{"compound": "cubic Pt₇Sn intermetallic", "space_group": "Fm3̄m, no. 225", "system": "zinc dopant on a tin site (ZnSn), substituted fraction x = 1/4", "method": "r²SCAN", "lattice constant a [Å]": 7.934, "mean distance from the doped site to its 12 nearest neighbours [Å]": 2.762, "change in volume per atom [%]": -1.230}
{"compound": "SrPd2ZnAl", "space_group": "I-4m2", "system": "(100) surface, 8.3 Å film", "method": "PBEsol", "surface energy [J/m²]": 1.1}
{"compound": "rhombohedral sodium lithium strontium phosphide Na₂Li₂SrP₂", "space_group": "R3̄m, no. 166", "system": "(112̄0) surface, 4.4 Å thick film", "method": "HSE12s", "calculated band gap [eV]": 1.1}
{"compound": "orthorhombic thallium lead bromide TlPbBr₃", "space_group": "Cmcm, no. 63", "system": "chlorine dopant on a bromine site (ClBr) (2-fold site), substituted fraction x = 1/18", "method": "r2SCAN+rVV10", "remark": "doubtful: it includes the strain energy of another functional's geometry", "substitution energy [eV]": -0.2}
{"compound": "tetragonal Mg₃BN₃", "space_group": "P4/mmm, no. 123", "system": "cadmium dopant on a boron site (CdB), substituted fraction x = 1/4", "method": "LDA", "calculated gap between filled and empty levels [eV]": 0.000}
{"compound": "kotulskite (PdTe)", "space_group": "P6₃/mmc, no. 194", "observed": "formation enthalpy = -39 kJ/mol (298 K)", "method": "rev-vdW-DF2", "formation energy [eV per atom]": -0.3}
{"compound": "hexagonal Pt₃In intermetallic", "space_group": "P6₃/mmc, no. 194", "system": "(0001) surface, 11.5 Å thick film", "method": "HSE06", "work function [eV]": 5.1}
{"compound": "hexagonal Sr₄OCl₆", "space_group": "P6₃mc, no. 186", "system": "neutral chlorine vacancy (VCl) (4-fold site), pure-element reservoirs, 44-atom supercell", "method": "HSE06", "formation energy [eV]": 4.7}
{"compound": "orthorhombic Ag₂CuAl₄ intermetallic", "space_group": "Imm2, no. 44", "system": "(110) surface, 11.3 Å thick film", "method": "r2SCAN+D3(BJ)", "density of states within about 0.2 eV of the Fermi level [states/eV per atom]": 0.299}
{"compound": "tetragonal Sc₅IrIn₄ intermetallic", "space_group": "P4/mmm, no. 123", "system": "(110) surface, 6.7 Å thick film", "method": "HSE06", "remark": "doubtful", "density of states within about 0.2 eV of the Fermi level [states/eV per atom]": 0.621}
{"compound": "monoclinic Co₂Cu₅ intermetallic", "space_group": "C2/m, no. 12", "system": "(100) surface, 8.2 Å thick film", "method": "r²SCAN", "surface energy [J/m²]": 2.0}
{"compound": "MgO2", "space_group": "Pa-3", "system": "Li substituting for Mg, 1 in 16", "method": "rev-vdW-DF2", "remark": "doubtful: it includes the strain energy of another functional's geometry", "substitution energy [eV]": 3.3}
{"compound": "YNb2Ru3", "space_group": "P4/mmm", "method": "PET-OMAD-S (machine-learned potential)", "shear modulus (Hill average) [GPa]": 65.47, "Young's modulus (Hill average) [GPa]": 173.2, "elastic constant C11 [GPa]": 304.0, "elastic constant C12 [GPa]": 111.0, "elastic constant C13 [GPa]": 104.5, "elastic constant C33 [GPa]": 232.5}
{"compound": "tetragonal RuAl₂ intermetallic", "space_group": "I4/mmm, no. 139", "method": "r²SCAN", "volume [Å³ per atom]": 14}
{"compound": "monoclinic FePd₃Ni₂ intermetallic", "space_group": "P2/m, no. 10", "method": "PBEsol", "remark": "doubtful: it relaxed to a cell whose proportions differ from the given one's by over 8%", "magnetic moment [μB per atom]": 0.9}
{"compound": "monoclinic zinc hafnium tin oxide Zn₂HfSnO₆", "space_group": "P2₁/c, no. 14", "method": "r²SCAN", "remark": "doubtful", "hole mass (harmonic mean over directions) [m_e]": 1.560}
{"compound": "cubic ruthenium palladium phosphide RuPdP", "space_group": "F4̄3m, no. 216", "system": "gold dopant on a palladium site (AuPd), substituted fraction x = 1/8", "method": "r²SCAN", "density of states within about 0.4 eV of the Fermi level [states/eV per atom]": 0.390}
{"compound": "nickel silicide Ni₂Si", "system": "slab cut parallel to the (100) plane, roughly 8 angstroms thick", "method": "HSE06", "work function [eV]": 4.8}
{"compound": "hexagonal tantalum gallium aluminum carbide Ta₄GaAlC₂", "space_group": "P6̄m2, no. 187", "method": "HSE06", "density of states within about 0.2 eV of the Fermi level [states/eV per atom]": 0.286}
{"compound": "tetragonal gadolinium vanadium oxide GdVO₄", "space_group": "I4₁/amd, no. 141", "method": "r²SCAN", "largest spin moment on one atom [μB]": 6.751}
{"compound": "In3N2P", "space_group": "P3m1", "system": "neutral In vacancy (site 6 of 6), 36-atom cell", "method": "LDA", "density of states within about 0.4 eV of the Fermi level [states/eV per atom]": 0.317}
{"compound": "La2MnCo3As4", "space_group": "P-4m2", "system": "Ge substituting for As (site 2 of 3), 1 in 16", "method": "r²SCAN", "remark": "not the ground state; doubtful: the cells may differ in a second way, such as a distortion that only some of them made, so their differences needn't come from the stated change", "density of states within about 0.4 eV of the Fermi level [states/eV per atom]": 0.464, "spin polarisation near the Fermi level [%]": -19.75, "largest spin moment on one atom [μB]": 3.999}
{"compound": "Sc3Al2N5", "space_group": "R-3m", "system": "O substituting for N (site 3 of 3), 1 in 20", "method": "LDA", "remark": "doubtful: it includes the strain energy of another functional's geometry", "substitution energy [eV]": -2.8}
{"compound": "CoCu", "space_group": "R3m", "method": "PBEsol+DMFT", "largest lasting moment of a d shell in the paramagnet [μB]": 0.894, "largest instantaneous moment of a d shell [μB]": 1.619}
{"compound": "orthorhombic MgHOF", "space_group": "Pnma, no. 62", "system": "nitrogen dopant on an oxygen site (NO), substituted fraction x = 1/8", "method": "HSE06", "lattice constant a [Å]": 10.17, "lattice constant b [Å]": 3.075, "lattice constant c [Å]": 4.697, "mean distance from the doped site to its nearest neighbour [Å]": 1.016, "change in volume per atom [%]": 1.226}
{"compound": "face-centered cubic Pd", "system": "substitutional titanium (TiPd), substituted fraction x = 1/27", "method": "LDA", "density of states within about 0.4 eV of the Fermi level [states/eV per atom]": 1.459}
{"compound": "rhombohedral Al₂In₃N₄As", "space_group": "R3m, no. 160", "method": "PBEsol", "remark": "without LO-TO splitting", "highest zone-center phonon [cm⁻¹]": 711}
{"compound": "scotlandite (PbSO₃)", "system": "(010) surface, 5.3 Å thick film", "method": "revTPSS", "calculated band gap [eV]": 3.6}
{"compound": "trigonal cesium cadmium bismuth bromide CsCdBiBr₆", "space_group": "P312, no. 149", "system": "(112̄0) surface, 14.5 Å thick film", "method": "HSE06", "surface energy [J/m²]": 0.1}
{"compound": "triclinic ordered Cd₀.₅Zn₀.₅Te", "space_group": "P1, no. 1", "system": "copper dopant on a zinc site (CuZn) (site 1 of 3), substituted fraction x = 1/6", "method": "PET-OMat-S (machine-learned potential)", "substitution energy [eV]": 1.0}
{"compound": "LaPtPdIn", "space_group": "P63mc", "method": "HSE06", "calculated band gap [eV]": 0.0}
{"compound": "TiS3", "space_group": "P21/m", "system": "Rh substituting for S (site 2 of 3), 1 in 24", "method": "PET-OMat-S+D3(BJ) (machine-learned potential)", "substitution energy [eV]": 1.6}